First-principles data

crystal & symmetry & case & functional & remark & result \\
\hline
spinel ZnGa2O4 & - & Ir_Zn, 1/4 substitution & r2SCAN meta-GGA & doubtful & largest spin moment on one atom 1.796 μB \\
hexagonal Zr2BTe & P63/mmc, No. 194 & - & r2SCAN meta-GGA & without LO-TO splitting & highest zone-center phonon frequency 507 cm⁻¹ \\
beta-MoB2 & R-3m & Sc substituting for Mo, 1 in 8 & r2SCAN+SOC & - & substitution energy -0.70 eV \\
orthorhombic TiMnSb & Pnma, No. 62 & (010) surface plane, 5.7 Å slab & PBEsol+DMFT & - & largest lasting moment of a d shell in the paramagnet 3.622 μB; largest instantaneous moment of a d shell 3.740 μB \\